DFT results

We ran PET-OMat-S (machine-learned potential) on Ni substituting for Ti in Ti3Al (P63/mmc) (1 in 18) and found that its substitutional energy is 0.01 eV.